Computed values

Crystal; System; Method; Remark; Mean cation Bader charge in cation layer 7 (counted from the polarization's positive face) [e]; Mean cation Bader charge in cation layer 8 (counted from the polarization's positive face) [e]; Mean cation Bader charge in cation layer 9 (counted from the polarization's positive face) [e]; Mean cation Bader charge in cation layer 10 (counted from the polarization's positive face) [e]
free-standing Hf₀.₅Zr₀.₅O₂ slab (parent phase: polar orthorhombic Pca21, orientation: (011), cation layers: 10); P ∥ c, alternating Hf/Zr planes, unpassivated; r2SCAN+rVV10; "not checked against measurements; it may have no barrier to the lower form; only metastable"; 2.67; 2.67; 2.65; 2.61